Calculated properties

the gas-phase dissociation HNMe2 → CH2NHMe + H, parent molecule: dimethylamine
functional: PBE0-D3(BJ)//ωB97X-D3(BJ)
remark: not checked against measurements
bond cleavage energy at 0 K: 3.73 eV

gas-phase dissociation HfCp(OH) → Hf(OH) + Cp
functional: ωB97M-V//ωB97X-D3(BJ)
remark: not checked against measurements; spin-contaminated
bond cleavage energy at 0 K: 4.31 eV

gas-phase dissociation BHMe2 → BMe2 + H
functional: ωB97M-V//ωB97X-D3(BJ)
remark: not checked against measurements
bond cleavage energy at 0 K: 4.46 eV

the gas-phase dissociation SiHClI2 → SiHI2 + Cl
functional: PBE0-D3(BJ)//ωB97X-D3(BJ)
remark: not checked against measurements
bond cleavage energy at 0 K: 4.36 eV

gas-phase dissociation Si(NHtBu) → Si + NHtBu
functional: B2GP-PLYP-D3(BJ)//ωB97X-D3(BJ)
remark: not checked against measurements
bond cleavage energy at 0 K: 4.18 eV

gas-phase dissociation Zn(NHMe) → Zn + NHMe
functional: r2SCAN-D4//ωB97X-D3(BJ)
remark: not checked against measurements
bond cleavage energy at 0 K: 0.72 eV

the gas-phase dissociation TiCpBr3 → TiCpBr2 + Br
functional: r2SCAN-D4//ωB97X-D3(BJ)
remark: not checked against measurements
bond cleavage energy at 0 K: 3.22 eV

removal of one fluorine atom from an isolated TiF(NH3) molecule to leave Ti(NH3)
functional: ωB97M-V//ωB97X-D3(BJ)
remark: not checked against measurements; a ground state's spin is unsure
bond cleavage energy at 0 K: 5.99 eV

loss of NH3 from BH(NH3) to give BH in the gas phase
functional: B2GP-PLYP-D3(BJ)//ωB97X-D3(BJ)
remark: not checked against measurements; a ground state's spin is unsure
bond cleavage energy at 0 K: 0.66 eV

the gas-phase dissociation c-C4F7 → c-C4F6 + F, parent molecule: heptafluorocyclobutyl radical
functional: PBE0-D3(BJ)//ωB97X-D3(BJ)
remark: not checked against measurements
bond cleavage energy at 0 K: 2.33 eV

removal of one bromine atom from an isolated RuCl2Br molecule to leave RuCl2
functional: r2SCAN-D4//ωB97X-D3(BJ)
remark: not checked against measurements
bond cleavage energy at 0 K: 2.34 eV

loss of CHF2 from CF3CHFCHF2 to give CF3CHF in the gas phase, parent molecule: 1,1,1,2,3,3-hexafluoropropane
functional: r2SCAN-D4//ωB97X-D3(BJ)
remark: not checked against measurements
bond cleavage energy at 0 K: 3.53 eV

loss of OH from GaCl(OH)2 to give GaCl(OH) in the gas phase
functional: B2GP-PLYP-D3(BJ)//ωB97X-D3(BJ)
remark: not checked against measurements
bond cleavage energy at 0 K: 4.30 eV

the gas-phase dissociation Ga(GeH3)Cl2 → GaCl2 + GeH3
functional: B2GP-PLYP-D3(BJ)//ωB97X-D3(BJ)
remark: not checked against measurements
bond cleavage energy at 0 K: 2.90 eV

the gas-phase dissociation allyl → C2H3 + CH2, parent molecule: allyl radical
functional: r2SCAN-D4//ωB97X-D3(BJ)
remark: not checked against measurements
bond cleavage energy at 0 K: 5.15 eV

gas-phase dissociation GaBr3(py) → GaBr3 + pyridine, py: pyridine
functional: ωB97M-V//ωB97X-D3(BJ)
remark: not checked against measurements
bond cleavage energy at 0 K: 1.40 eV